DFT results

Q: What does rev-vdW-DF2//r2SCAN+rVV10 give for a rearranged form of bare C54-TiSi2(001), after adsorbing 23.0 H per nm² (cell area 1.57 nm²) (remark: a rebuilt layer, which a real surface needn't reach)?
A: The surface work function is 4.27 eV and the modification-induced work function change, ΔΦ is -0.31 eV.

Task: estimate the DFT (r2SCAN) result for an O atom (bonded to 1 In, 1 Ga and 1 Zn; 2.57 Å from the defect) at interstitial H (charge -1; as H on metal; nearest metals Zn at 1.7 Å, Zn at 1.7 Å, Ga at 2.8 Å, Ga at 3.0 Å and Ga at 3.4 Å) in a-InGaZnO (In:Ga:Zn = 1:3:2) (remark: not checked against measurements; a learned potential made the glass; usually not the lowest form at this charge; without the cell's charged background, about 0.2 eV higher per unit of positive charge; with the core hole its sign may differ).
Answer: initial-state O 1s core-level binding energy shift relative to the O average in the defect-free film -0.48 eV and O 1s binding energy shift in the initial-state approximation, relative to the same atom without the defect -0.32 eV